Computed values

compound; symmetry; case; theory; surface energy per unit area [J/m^2]
B2Hf2In; #65; (110)-oriented surface, 12.1 Å film; DFT (r2SCAN); 2.24
MgZn2; #15; (001)-oriented surface, 9.7 Å film; DFT-PBEsol; 0.57
Al4IrNi2Pt; #107; (100)-oriented surface, 10.1 Å film; DFT-PBEsol; 1.72
full-Heusler Pd2SnTi; -; (110)-oriented surface, 9.0 Å film; PET-MAD-S 1.6 (machine-learned potential); 1.24